Computed values

Rb6AuI2Br3 in C2/m, monoclinic by r²SCAN+rVV10 -> V/N 43 A^3/atom
Ag2MgTeS4 in Imma, orthorhombic by r2SCAN -> interband ε_2 at 3 eV 13, interband ε_2 at 5 eV 5.3
Lu6WO12 in R-3, rhombohedral by r2SCAN -> Pugh's ratio B/G 2.19, P-wave velocity V_P 5.22 km s⁻¹, sound velocity v_T (shear mode) 2.78 km s⁻¹, mean sound velocity v_m 3.11 km s⁻¹, Debye temperature (Θ_D) 396 K, minimum lattice contribution to the thermal conductivity 1.1 W/m-K
Rb3TlF6 in I4/mmm by r2SCAN -> conduction-band effective mass parallel to the ab plane 0.64 mₑ, effective electron mass in the c direction 0.74 mₑ
Ti3Ru2Ag in P4/mmm, tetragonal by r2SCAN -> optical dielectric constant (real part, 633 nm) 9.6, imaginary permittivity ε″ at 633 nm 28
CsLi2Cu2Br6 in C2/m, monoclinic by r²SCAN+U+rVV10 -> net spin moment 0.0 μ_B/atom
Sr3Pd7Sb2 in P2/m, monoclinic by r2SCAN -> Pd–Sb nearest-neighbor distance 2.56 Å, distance between nearest palladium atoms 2.74 Å, Sr–Pd nearest-neighbor distance 3.07 Å
BaAgSe2 in P4/mmm, tetragonal by r²SCAN+rVV10 -> density of states at the Fermi energy 0.30 per eV per atom
MgPd4Cu3 in P4/mmm, tetragonal by r2SCAN -> Pd 4d partial density of states at the Fermi level per eV per Pd atom 0.13, Cu 3d partial density of states at the Fermi level per eV per Cu atom 0.13
YSbBr6 in C2, monoclinic by r²SCAN+rVV10 -> hole effective mass at 17° from the normal to the bc plane 1.2 mₑ, effective mass of holes at 17° to the c-axis 2.6 mₑ, b-axis hole effective mass 3.4 mₑ
Ag2SnF6 in P21/c by r2SCAN -> electric field gradient (EFG) V_zz at silver nuclei 3.33 ×10²¹ V/m², EFG asymmetry parameter η at the Ag site 0.30, electric field gradient (EFG) V_zz at tin nuclei 2.52 ×10²¹ V/m², EFG asymmetry parameter η at the Sn site 0.24
MnPd3In2 in P4/mmm, tetragonal by r2SCAN -> V/N 17 A^3/atom
Mn2TiO6 in P-31m, trigonal by r²SCAN+U shifted to the HSE06 gap -> direct absorption onset at α = 1 μm⁻¹ 3.03 eV, calculated absorption onset relative to the band gap 0.11 eV, direct absorption onset at α = 10 μm⁻¹ 3.26 eV, α_direct at λ = 589 nm 0.00 per μm, maximum theoretical PV efficiency for a 0.5-micrometer-thick absorber (direct absorption only) 4.1 %
Mg3Rh2PdSn3 in P-62m, hexagonal by r2SCAN -> formation energy -0.5 eV/atom
YbRh2 in Fd-3m, cubic by r2SCAN -> average volume of ytterbium atoms by Bader partitioning 14.8 Å^3, average volume of rhodium atoms by Bader partitioning 18.6 Å^3
Ti2CuSi4 in Cmcm, orthorhombic by r2SCAN -> interband ε_2 at 3 eV 17, interband ε_2 at 5 eV 15
C20H14O4 in P-1, triclinic by HSE06 -> calculated direct band gap 3.12 eV, calculated SOC-corrected band gap 3.12 eV
CuInHfS3 in P21/m by r2SCAN -> energy above the convex hull 53 meV/atom, cohesive energy of the solid 4.67 eV/atom, mass density 5.70 g/cm^3, formation energy E_f calculated with spin–orbit coupling (SOC) -1.080 eV/atom
Mg3Rh4Sb in R-3m, 121Sb Mössbauer spectrum by r2SCAN -> isomer shift (IS) at the Sb site relative to InSb 3.55 mm/s, Mössbauer quadrupole coupling of antimony 1.55 mm/s, electric field gradient (EFG) V_zz at antimony nuclei -3.54 ×10²¹ V/m², EFG asymmetry parameter η at the Sb site 0.00
Th4Os2Br3 in P-3m1, trigonal by r²SCAN+rVV10 -> DOS at E_F with SOC 0.57 per eV per atom
LaIr2Sb2 in P4/nmm, tetragonal by r2SCAN -> electric field gradient (EFG) V_zz at lanthanum nuclei 1.97 ×10²¹ V/m², EFG asymmetry parameter η at the La site 0.00, magnitude of the La quadrupole coupling constant 9.82 MHz, highest zero-field quadrupole resonance frequency of the La nuclei 2.10 MHz
Ag6Au2Al in C2/m, monoclinic by r2SCAN -> ρλ figure of merit along the worst transport axis 13.4 ×10⁻¹⁶ Ω m²
Cs3Sc2USe6 in C2/m by r²SCAN+rVV10 -> Sc–Se nearest-neighbor distance 2.76 Å, U–Se nearest-neighbor distance 2.92 Å, Cs–Se nearest-neighbor distance 3.47 Å
GdInF6 in Fm-3m, cubic by r2SCAN -> electric field gradient (EFG) V_zz at gadolinium nuclei 0.00 ×10²¹ V/m², electric field gradient (EFG) V_zz at indium nuclei 0.00 ×10²¹ V/m², electric field gradient (EFG) V_zz at fluorine nuclei 8.84 ×10²¹ V/m², EFG asymmetry parameter η at the F site 0.00